r2SCAN+rVV10 run on TaBiNa2O6 [P21/c] finished: formation energy = -2.11 eV/atom
HSE run on CuInC2O6 [R-3] finished: formation energy = -1.30 eV/atom
r2SCAN+rVV10 run on Ge4TeSe3 [R-3m] finished: formation energy = -0.19 eV/atom
r²SCAN run on Pd16B3 [C2/c] finished: formation energy = -0.22 eV/atom
r²SCAN run on NbLi8O6 [P-1] finished: formation energy = -2.19 eV/atom
r²SCAN run on Hf2NiGd4O12 [P1] finished: formation energy = -3.21 eV/atom
r²SCAN run on Be3Cu [P-4m2] finished: formation energy = -0.12 eV/atom
HSE run on Ta9Y7O33 [Cm] finished: formation energy = -3.29 eV/atom